DFT-PBEsol gives a 6-atom Ag cluster on the bare InP(110) surface (lowest form found, unreacted with the surface) (remark: the same calculation in r2SCAN+rVV10 missed its lab check; includes a change of depth between the clusters; a larger cell may hold a lower, longer shape) an energy cost of dividing into two surface-bound clusters with 4 and 2 atoms of -0.33 eV. DFT-PBEsol predicts that a supported Cu_6 cluster on θ-TaN(0001) terminated by a complete NH layer at the next N positions (lowest form found, unreacted with the surface) (remark: the same calculation in r2SCAN+rVV10 missed its lab check; rests on an intact structure that is metastable against reacting with the surface; an idealized termination) has an energy cost of dividing into two surface-bound clusters with 4 and 2 atoms of 1.47 eV. r²SCAN+rVV10 gives a 6-atom Cu cluster on Si(110), with one H on each top Si atom (lowest form found, unreacted with the surface) (remark: this method missed its lab check; includes a change of depth between the clusters; a larger cell may hold a lower, longer shape; rests on an intact structure that is metastable against reacting with the surface) an energy cost of dividing into two surface-bound clusters with 4 and 2 atoms of 1.68 eV. r²SCAN+rVV10 predicts that cluster of 6 Zn atoms on Ir(111) (lowest form found, unreacted with the surface) (remark: this method missed its lab check; a larger cell may hold a lower, longer shape) has an energy cost of dividing into two surface-bound clusters with 4 and 2 atoms of 0.72 eV.